DFT results

1. polar orthorhombic (Pca21) Hf0.5Zr0.5O2 with uncompensated vacancies on 1.56% of the O sites, (001) film at +2% biaxial strain, one quasi-random Hf16Zr16O63 cell, uniform polarization reversal with the polar and spacer layers swapping roles: GGA-PBEsol (remark: the same calculation in r2SCAN+rVV10 missed its lab check; real films switch at far lower fields) intrinsic coercive field from the path's steepest slope (forward) 26.8 MV/cm, intrinsic coercive field from the path's steepest slope (backward) 21.8 MV/cm
2. polar orthorhombic ZrO2 (space group Pca2_1) with 12.5% of the cations replaced by Gd and 6.25% of the anions replaced by F, σ = 0, one Zr28Gd4O60F4 SQS supercell, coherent polarization reversal with polar/spacer layer exchange: GGA-PBEsol (remark: the same calculation in r2SCAN+rVV10 missed its lab check; real films switch at far lower fields) intrinsic coercive field from the path's steepest slope (forward) 10.0 MV/cm, intrinsic coercive field from the path's steepest slope (backward) 4.6 MV/cm
3. polar orthorhombic (Pca21) HfO2 with Sc on 6.25% of the cation sites and compensating vacancies on 1.56% of the O sites, (111) film at -2% biaxial strain, one quasi-random Hf30Sc2O63 cell, uniform polarization reversal with oxygen crossing the cation planes, through Pbcm: GGA-PBEsol (remark: the same calculation in r2SCAN+rVV10 missed its lab check; real films switch at far lower fields) intrinsic coercive field from the path's steepest slope (forward) 19.1 MV/cm, intrinsic coercive field from the path's steepest slope (backward) 20.4 MV/cm
4. polar orthorhombic (Pca21) Hf0.5Zr0.5O2 with Ba on 3.12% of the cation sites and compensating vacancies on 1.56% of the O sites, (111) film at +1% biaxial strain, one quasi-random Zr16Hf15BaO63 cell, uniform polarization reversal with oxygen crossing the cation planes, through Pbcm: r²SCAN+rVV10 (remark: this method missed its lab check; real films switch at far lower fields) intrinsic coercive field from the path's steepest slope (forward) 16.7 MV/cm, intrinsic coercive field from the path's steepest slope (backward) 15.7 MV/cm
5. wurtzite AlN with Be on 8.33% of the cation sites and Zr on 8.33% of the cation sites, stress-free, one quasi-random Al40Be4Zr4N48 cell, uniform polarization reversal through the layered hexagonal structure: r²SCAN+rVV10 (remark: this method missed its lab check; real films switch at far lower fields) intrinsic coercive field from the path's steepest slope (forward) 21.6 MV/cm, intrinsic coercive field from the path's steepest slope (backward) 22.8 MV/cm
6. polar o-HfO2 with 6.25% of the cations replaced by Mg and 3.12% of the O sites left vacant as compensation, uniform switching through the tetragonal structure, (111) film, ε_biax = -2%, one quasirandom Hf30Mg2O62 cell: r²SCAN (remark: the same calculation in r2SCAN+rVV10 missed its lab check; the tetragonal structure is distorted; real films switch at far lower fields) intrinsic coercive field from the path's steepest slope (forward) 12.1 MV/cm, intrinsic coercive field from the path's steepest slope (backward) 11.6 MV/cm
7. polar orthorhombic (Pca21) ZrO2 with uncompensated vacancies on 1.56% of the O sites, (001) film at +2% biaxial strain, Zr32O63 cell, uniform polarization reversal with oxygen crossing the cation planes, through Pbcm: LDA (remark: the same calculation in r2SCAN+rVV10 missed its lab check; real films switch at far lower fields) intrinsic coercive field from the path's steepest slope (forward) 12.0 MV/cm, intrinsic coercive field from the path's steepest slope (backward) 12.0 MV/cm
8. polar orthorhombic ZrO2 (space group Pca2_1) with 3.12% of the cations replaced by Y and 1.56% of the anions replaced by H, σ = 0, one Zr31YO63H SQS supercell, coherent polarization reversal with polar/spacer layer exchange: r²SCAN+rVV10 (remark: this method missed its lab check; real films switch at far lower fields) intrinsic coercive field from the path's steepest slope (forward) 9.6 MV/cm, intrinsic coercive field from the path's steepest slope (backward) 9.4 MV/cm
9. polar orthorhombic (Pca21) HfO2 with Ca on 6.25% of the cation sites and compensating vacancies on 3.12% of the O sites, (111) film at +2% biaxial strain, one quasi-random Hf30Ca2O62 cell, uniform polarization reversal through the tetragonal structure: GGA-PBEsol (remark: the same calculation in r2SCAN+rVV10 missed its lab check; the tetragonal structure is distorted; real films switch at far lower fields) intrinsic coercive field from the path's steepest slope (forward) 9.9 MV/cm, intrinsic coercive field from the path's steepest slope (backward) 6.0 MV/cm
10. polar orthorhombic (Pca21) HfO2 with La on 12.5% of the cation sites and compensating vacancies on 3.12% of the O sites, with the dopants filling adjacent cation planes in turn, normal to the polar phase's b axis, stress-free, Hf28La4O62 cell, uniform polarization reversal with oxygen crossing the cation planes, through Pbcm: GGA-PBEsol (remark: the same calculation in r2SCAN+rVV10 missed its lab check; includes an atom's hop to another site; real films switch at far lower fields) intrinsic coercive field from the path's steepest slope (forward) 20.7 MV/cm, intrinsic coercive field from the path's steepest slope (backward) 16.0 MV/cm
11. polar o-HfO2 with 12.5% of the cations replaced by Gd and 3.12% of the O sites left vacant as compensation, (001)-oriented film at 0% epitaxial strain, biaxial, one Hf28Gd4O62 special quasirandom structure, uniform switching through the Pbcm phase, oxygen ions passing through the cation planes: GGA-PBEsol (remark: the same calculation in r2SCAN+rVV10 missed its lab check; real films switch at far lower fields) intrinsic coercive field from the path's steepest slope (forward) 21.2 MV/cm, intrinsic coercive field from the path's steepest slope (backward) 30.5 MV/cm
12. polar orthorhombic (Pca21) ZrO2 with Ba on 6.25% of the cation sites and Nb on 12.5% of the cation sites, stress-free, one quasi-random Zr26Nb4Ba2O64 cell, uniform polarization reversal with oxygen crossing the cation planes, through Pbcm: r²SCAN (remark: the same calculation in r2SCAN+rVV10 missed its lab check; real films switch at far lower fields) intrinsic coercive field from the path's steepest slope (forward) 11.4 MV/cm, intrinsic coercive field from the path's steepest slope (backward) 15.0 MV/cm